the gas-phase reaction AlMe3(OMe2) → AlMe3 + Me2O was studied in a collision-limit estimate on ωB97M(2)//PBE0-D3(BJ) (remark: not checked against measurements), where its log10 of an upper bound on the high-pressure rate constant in s⁻¹ (200 °C) equals 9.1, its log10 of an upper bound on the high-pressure rate constant in s⁻¹ (300 °C) equals 10.6 and its log10 of an upper bound on the high-pressure rate constant in s⁻¹ (400 °C) equals 11.6.

Within RPBE on rescaled r2SCAN cells, amorphous W2N (non-spin-polarized DFT) (remark: not checked against measurements; a learned potential made the glass) is found to have a density of 15.61 g/cm³.

Within r2SCAN+rVV10, the etch step (*N)2(*NH)SiBr + HF(g) + H2O(g) → (*N)2(*NH)SiF + HBr(g) + H2O(g) (HF replacing Br, with H2O as the proton's relay) on β-phase Si3N4 (0001) surface functionalized with NH2 at 6.0 groups/nm² and NH at 6.0 groups/nm² (1.50 nm² slab model) (remark: not checked against measurements) is found to have a co-adsorption energy of both molecules before reaction (negative if bound) of -1.21 eV, a reaction energy (from the separated reactants to the separated products) of -0.60 eV, a reaction energy (from the separated reactants to the adsorbed products, before desorption) of -1.42 eV and a desorption energy of both gaseous products of 0.82 eV.

Within r2SCAN-D4/SMD//B3LYP-D4, the aqueous cleavage of the Ti-N bond of Ti(OOH)(OH)2-NHTi(OH)3 (a cluster model of titanium nitride in peroxide) by F⁻ (pathway with the entering group first bound to the metal, at 1 M etchant with 3 more explicit waters) (remark: this method missed its lab check; the change with temperature is unreliable; the metal has fewer neighbors than in many solids, so may react far more easily than its film; the metal may hold too few waters; ωB97M-V's barriers on metals are below measured ones; forms with a further bridge, which can be much lower, were left out) is found to have a log10 of the Eyring rate per bond in s⁻¹ (80 °C, 1 mol/L of etchant) of 6.6.

Within r2SCAN+rVV10, antipolar orthorhombic (Pbca) HfO2 with Y on 3.12% of the cation sites, Sc on 3.12% of the cation sites and compensating vacancies on 1.56% of the O sites (stress-free, one quasi-random Hf30YScO63 cell) is found to have an effective coordination number of O of 3.4 and a mean bond length of O of 2.132 Å.

Within r²SCAN, an In atom (bonded to 6 O at 2.01 to 2.57 Å) in amorphous mixed oxide of indium, gallium and zinc in the atomic proportions 2:2:1 (defect-free, melt-quenched sample 7) (remark: such values missed their lab check, which had only other elements; a learned potential made the glass) is found to have a quadrupole coupling C_Q of ¹¹⁵In of -378 MHz and a field-gradient asymmetry η of 0.52.

Within B2GP-PLYP-D3(BJ)//ωB97X-D3(BJ), the gas-phase electron-impact dissociative ionization W(PH3) + e⁻ → W⁺ + PH3 + 2e⁻ (remark: not checked against measurements; a ground state's spin is unsure; the neutral has a lower form) is found to have a thermochemical threshold energy at 0 K of 8.59 eV.

Within r2SCAN+rVV10 on rescaled rev-vdW-DF2 geometries, subsurface interstitial C under the Ta(110) surface (1.6 C atoms/nm², most stable site 2.15 to 4.3 Å deep) (remark: the same calculation in rev-vdW-DF2 missed its lab check on pure metals) is found to have an absorption energy (C taken from gaseous CH4 minus 2 H2, negative if exothermic) of 0.02 eV and an energy relative to C on the surface of 0.05 eV.

gaseous Rh(O2CH)2 (name: bis(formato)rhodium) was studied in ωB97M-V//ωB97X-D3(BJ) (remark: not checked against measurements; a ground state's spin is unsure), where its adiabatic ionization energy equals 9.33 eV.

Within rev-vdW-DF2, the reaction CO* → C* + O* on Si-terminated C49-TiSi2(021) (axes a < c < b) (remark: this method missed its lab check) is found to have an activation barrier from the adsorbed reactant of 0.83 eV and an energy of the transition state relative to the gas-phase reactant of -0.29 eV.

Ag_3 cluster on the clean distorted cubic TaN(100) surface (most stable isomer lying flat on the surface) was studied in PBEsol (remark: a soft, vacancy-free slab, unlike the real crystal), where its shortest Ag-Ag distance within the cluster equals 2.72 Å, its shortest distance to a surface N atom equals 2.61 Å, its net Bader charge on the cluster equals -0.62 e, its net Hirshfeld spin moment on the cluster equals 0.0 μB and its adhesion energy against the free cluster frozen in this shape (positive if bound) equals 3.76 eV.

A Sn dopant on an Al site in alpha-Al2O3 [R-3c] (most stable configuration of each charge state) was studied in HSE06 (remark: not checked against measurements), where its transition level above valence band (+1/-1) equals 5.85 eV, its pressure coefficient of the transition level's height above the valence band (+1/-1) equals 25 meV/GPa and its pressure coefficient of the transition level's depth below the conduction band (+1/-1) equals 27 meV/GPa.

Within RPBE ΔSCF on r2SCAN+rVV10 geometries, an N atom (in C11H22HfN3; bonded to 2 C and Hf, and to Ru of the surface) of reacted HfCp(NMe2)3 (split into C11H22HfN3 (on Al and Ru) and H (on Ru)) on clean RuAl(110) (adsorbed at an areal density of 1.00/nm²) (remark: its lab check passed, but had no case like this; other products may be lower) is found to have a core-level N 1s binding energy (from the Fermi level, calibrated to one measured line) of 398.30 eV.

A Zn atom (bonded to 4 O; 3.99 Å from the defect) at an O vacancy holding one H (charge +1; as H on metal; the missing O was bonded to 1 Ga and 3 Zn; nearest metals Zn at 1.7 Å, Zn at 1.9 Å, Zn at 2.2 Å, Ga at 2.9 Å and Zn at 2.9 Å) in amorphous In-Ga-Zn oxide (In:Ga:Zn = 1:3:6) was studied in r²SCAN (remark: such values missed their lab check; a learned potential made the glass), where its quadrupole coupling C_Q of ⁶⁷Zn equals -17.8 MHz and its field-gradient asymmetry η equals 0.30.

Within ωB97M-V//ωB97X-D3(BJ), the gas-phase dissociative electron attachment e⁻ + PH(CF3) → PH + CF3⁻ (remark: not checked against measurements) is found to have a thermochemical threshold energy at 0 K of 1.11 eV.

A Ga atom (bonded to 5 O; 3.81 Å from the defect) at an O vacancy holding one H (charge +1; as H on metal; the missing O was bonded to 2 In and 1 Ga; nearest metals Ga at 1.9 Å, In at 2.0 Å, In at 2.1 Å, Ga at 3.4 Å and In at 3.6 Å) in a-In-Ga-O (cation ratio In:Ga = 2:1) was studied in LAK on r2SCAN geometries (remark: such values missed their lab check; a learned potential made the glass), where its quadrupole coupling C_Q of ⁷¹Ga equals 18.5 MHz.